formula & space group & functional & remark & energy of mixing from HfCl2Br2 and HfCl2I2 in the P2/c structure [meV/atom] \\
\hline
Hf$_2$Cl$_4$IBr$_3$ & #1 & LDA & doubtful: it includes the strain energy of another functional's geometry & 1.545 \\